DFT results

Q: What does r2SCAN give for CdAuCsSe2 (space group Cmme) (under biaxial strain of +1.5% in the (001) plane)?
A: The lowest q = 0 optical phonon frequency ν_opt (minus sign if imaginary) is 25.23 cm-1, the ε∞ (isotropic average) is 5.032 and the n_avg (long-wavelength limit, mean over directions) is 2.243.

Q: What does MACE-MPA-0 (machine-learned potential) give for Hg5CdS2Se4 (space group P1)?
A: The lowest q = 0 optical phonon frequency ν_opt (minus sign if imaginary) is 21.51 cm-1.

Task: estimate the r2SCAN result for OsThH6 (space group R-3m) (under biaxial strain of +3% in the (10-10) plane).
Answer: lowest q = 0 optical phonon frequency ν_opt (minus sign if imaginary) 48.74 cm-1, ε∞ (isotropic average) 8.084 and n_avg (long-wavelength limit, mean over directions) 2.843

Task: estimate the PET-MAD-S 1.6 (machine-learned potential) result for Al2Cu3Ag2 (space group C2/m) (-2% uniaxial deformation along [001]).
Answer: lowest q = 0 optical phonon frequency ν_opt (minus sign if imaginary) 89.78 cm-1

Q: What does r2SCAN give for NbCa3O4 (space group P2/c) (in the unit cell of Ca3VO4)?
A: The lowest q = 0 optical phonon frequency ν_opt (minus sign if imaginary) is -152.6 cm-1.

Task: estimate the GFN1-xTB (tight binding) result for ordered In0.75Al0.25P0.5As0.5 (space group P3m1) (-1.5% uniaxial deformation along [1-100]).
Answer: lowest q = 0 optical phonon frequency ν_opt (minus sign if imaginary) 17.79 cm-1

Q: What does r2SCAN give for CaCd3O4 (space group Pm-3m)?
A: The lowest q = 0 optical phonon frequency ν_opt (minus sign if imaginary) is 101.6 cm-1.

Task: estimate the r2SCAN result for ordered Ga0.25Al0.75Sb0.75As0.25 (space group Pmm2) (under biaxial strain of -1.5% in the (100) plane).
Answer: lowest q = 0 optical phonon frequency ν_opt (minus sign if imaginary) 63.64 cm-1

Task: estimate the r2SCAN result for GaIn2Na3O6 (space group C2/m).
Answer: lowest q = 0 optical phonon frequency ν_opt (minus sign if imaginary) 86.64 cm-1

Task: estimate the HSE06 result for Cu5Si (space group Cmmm).
Answer: lowest q = 0 optical phonon frequency ν_opt (minus sign if imaginary) 125.0 cm-1

Q: What does HSE06 give for Sn4AgCo2 (space group R-3m)?
A: The lowest q = 0 optical phonon frequency ν_opt (minus sign if imaginary) is 75.88 cm-1.

Q: What does PBEsol give for WAlO4 (space group C2/m) (+0.5% biaxial strain in the (010) plane)?
A: The lowest q = 0 optical phonon frequency ν_opt (minus sign if imaginary) is 155.2 cm-1.